Computed values

* a 6-atom Sn cluster on Ru(0001), with a full layer of H in fcc hollows, lowest flat-lying form: r²SCAN+rVV10 shortest Sn-Sn distance within the cluster 3.05 Å, shortest distance to a surface H atom 2.06 Å, net Bader charge on the cluster 2.20 e, net Hirshfeld spin moment on the cluster 0.0 μB, adhesion energy against the free cluster frozen in this shape (positive if bound) 7.39 eV